Simulation summary

DFT-PBEsol predicts that LiPd (P-6m2) (remark: not checked against measurements) has a ballistic conductance per unit area across the (0001) plane of 0.272 ×10¹⁵ S/m², a ballistic conductance per unit area across the (10-10) plane of 0.847 ×10¹⁵ S/m², a ballistic conductance per unit area across the (11-20) plane of 0.889 ×10¹⁵ S/m², a ballistic conductance per unit area across the (10-11) plane of 0.760 ×10¹⁵ S/m² and an orientation-averaged ballistic conductance per unit area of 0.729 ×10¹⁵ S/m².
DFT-HSE06 gives YCuSb2 (P4/nmm, tetragonal) (geometry optimized at the r²SCAN level) a ballistic conductance per unit area across the (001) plane of 0.179 ×10¹⁵ S/m², a ballistic conductance per unit area across the (100) plane of 0.489 ×10¹⁵ S/m², a ballistic conductance per unit area across the (110) plane of 0.435 ×10¹⁵ S/m², a ballistic conductance per unit area across the (101) plane of 0.457 ×10¹⁵ S/m² and a ballistic conductance per unit area across the (111) plane of 0.421 ×10¹⁵ S/m².
DFT-r2SCAN predicts that CaHgSn (P63mc) (r2SCAN structure) has a ballistic conductance per unit area across the (0001) plane of 0.0510 ×10¹⁵ S/m², a ballistic conductance per unit area across the (10-10) plane of 0.0843 ×10¹⁵ S/m², a ballistic conductance per unit area across the (11-20) plane of 0.0851 ×10¹⁵ S/m² and a ballistic conductance per unit area across the (10-11) plane of 0.0789 ×10¹⁵ S/m².
LAK gives ScNiP (Pnma, orthorhombic) (r2SCAN-relaxed structure, b < a < c) (remark: its Fermi surface is small, so slight doping could change this greatly) a ballistic conductance per unit area across the (001) plane of 0.0209 ×10¹⁵ S/m², a ballistic conductance per unit area across the (100) plane of 0.0176 ×10¹⁵ S/m², a ballistic conductance per unit area across the (010) plane of 0.0351 ×10¹⁵ S/m², a ballistic conductance per unit area across the (110) plane of 0.0319 ×10¹⁵ S/m², a ballistic conductance per unit area across the (101) plane of 0.0204 ×10¹⁵ S/m² and a ballistic conductance per unit area across the (011) plane of 0.0327 ×10¹⁵ S/m².
LAK gives L12 Mg3In (Pm-3m, cubic) (geometry optimized at the r²SCAN level) a ballistic conductance per unit area across the (001) plane of 0.769 ×10¹⁵ S/m², a ballistic conductance per unit area across the (110) plane of 0.788 ×10¹⁵ S/m² and a ballistic conductance per unit area across the (111) plane of 0.782 ×10¹⁵ S/m².
r²SCAN+SOC predicts that Al (remark: not checked against measurements) has a ballistic conductance per unit area across the (001) plane of 1.46 ×10¹⁵ S/m², a ballistic conductance per unit area across the (110) plane of 1.37 ×10¹⁵ S/m², a ballistic conductance per unit area across the (111) plane of 1.40 ×10¹⁵ S/m² and an orientation-averaged ballistic conductance per unit area of 1.41 ×10¹⁵ S/m².
LAK gives Hf2Ga3 (Fdd2, orthorhombic) (geometry optimized at the r²SCAN level, axis convention c < a < b) a ballistic conductance per unit area across the (111) plane of 0.455 ×10¹⁵ S/m².
LAK gives beta1-Cu3Al (Fm-3m, cubic) (remark: not checked against measurements; the lattice has imaginary phonons at 295 K in one or more functionals) a ballistic conductance per unit area across the (001) plane of 1.03 ×10¹⁵ S/m², a ballistic conductance per unit area across the (110) plane of 1.02 ×10¹⁵ S/m², a ballistic conductance per unit area across the (111) plane of 1.08 ×10¹⁵ S/m² and an orientation-averaged ballistic conductance per unit area of 1.04 ×10¹⁵ S/m².
LAK gives Mg3Hg (P63/mmc) (r2SCAN structure) a ballistic conductance per unit area across the (0001) plane of 0.355 ×10¹⁵ S/m², a ballistic conductance per unit area across the (10-10) plane of 0.424 ×10¹⁵ S/m², a ballistic conductance per unit area across the (11-20) plane of 0.425 ×10¹⁵ S/m² and a ballistic conductance per unit area across the (10-11) plane of 0.406 ×10¹⁵ S/m².
r²SCAN+SOC gives LiIrAl2 (Fm-3m, cubic) (remark: not checked against measurements) a ballistic conductance per unit area across the (001) plane of 0.841 ×10¹⁵ S/m², a ballistic conductance per unit area across the (110) plane of 0.842 ×10¹⁵ S/m², a ballistic conductance per unit area across the (111) plane of 0.835 ×10¹⁵ S/m² and an orientation-averaged ballistic conductance per unit area of 0.842 ×10¹⁵ S/m².
DFT-PBEsol gives CaGa (Cmcm, orthorhombic) (relaxed using the r2SCAN functional, a the shortest axis and b the longest) (remark: the lattice has imaginary phonons at 295 K in one or more functionals) a ballistic conductance per unit area across the (001) plane of 0.316 ×10¹⁵ S/m², a ballistic conductance per unit area across the (100) plane of 0.613 ×10¹⁵ S/m², a ballistic conductance per unit area across the (010) plane of 0.230 ×10¹⁵ S/m², a ballistic conductance per unit area across the (110) plane of 0.593 ×10¹⁵ S/m², a ballistic conductance per unit area across the (101) plane of 0.503 ×10¹⁵ S/m² and a ballistic conductance per unit area across the (011) plane of 0.324 ×10¹⁵ S/m².
DFT-r2SCAN predicts that Ta2Si (I4/mcm, tetragonal) (geometry optimized at the r²SCAN level) has a ballistic conductance per unit area across the (001) plane of 0.497 ×10¹⁵ S/m², a ballistic conductance per unit area across the (100) plane of 0.413 ×10¹⁵ S/m², a ballistic conductance per unit area across the (110) plane of 0.418 ×10¹⁵ S/m², a ballistic conductance per unit area across the (101) plane of 0.465 ×10¹⁵ S/m² and a ballistic conductance per unit area across the (111) plane of 0.466 ×10¹⁵ S/m².
DFT-PBEsol predicts that LuPt2Si (Pnma) (r2SCAN structure, axes c < b < a) has a ballistic conductance per unit area across the (001) plane of 0.387 ×10¹⁵ S/m², a ballistic conductance per unit area across the (100) plane of 0.253 ×10¹⁵ S/m², a ballistic conductance per unit area across the (010) plane of 0.383 ×10¹⁵ S/m², a ballistic conductance per unit area across the (110) plane of 0.314 ×10¹⁵ S/m², a ballistic conductance per unit area across the (101) plane of 0.344 ×10¹⁵ S/m² and a ballistic conductance per unit area across the (011) plane of 0.360 ×10¹⁵ S/m².
r²SCAN+SOC predicts that Mg2Pb (Pnma, orthorhombic) (r2SCAN-relaxed structure, b < a < c) has a ballistic conductance per unit area across the (001) plane of 0.215 ×10¹⁵ S/m², a ballistic conductance per unit area across the (100) plane of 0.249 ×10¹⁵ S/m², a ballistic conductance per unit area across the (010) plane of 0.250 ×10¹⁵ S/m², a ballistic conductance per unit area across the (110) plane of 0.255 ×10¹⁵ S/m², a ballistic conductance per unit area across the (101) plane of 0.240 ×10¹⁵ S/m² and a ballistic conductance per unit area across the (011) plane of 0.246 ×10¹⁵ S/m².
TASK predicts that Al4Ca (I4/mmm) (remark: not checked against measurements) has a ballistic conductance per unit area across the (001) plane of 0.248 ×10¹⁵ S/m², a ballistic conductance per unit area across the (100) plane of 0.392 ×10¹⁵ S/m², a ballistic conductance per unit area across the (110) plane of 0.394 ×10¹⁵ S/m², a ballistic conductance per unit area across the (101) plane of 0.373 ×10¹⁵ S/m², a ballistic conductance per unit area across the (111) plane of 0.385 ×10¹⁵ S/m² and an orientation-averaged ballistic conductance per unit area of 0.347 ×10¹⁵ S/m².
DFT-PBEsol predicts that Mo3NiB3 (Cmcm, orthorhombic) (crystal structure from r²SCAN, cell edges a, b, c in order of increasing length) has a ballistic conductance per unit area across the (001) plane of 0.494 ×10¹⁵ S/m², a ballistic conductance per unit area across the (100) plane of 0.489 ×10¹⁵ S/m², a ballistic conductance per unit area across the (010) plane of 0.530 ×10¹⁵ S/m², a ballistic conductance per unit area across the (110) plane of 0.503 ×10¹⁵ S/m², a ballistic conductance per unit area across the (101) plane of 0.490 ×10¹⁵ S/m² and a ballistic conductance per unit area across the (011) plane of 0.539 ×10¹⁵ S/m².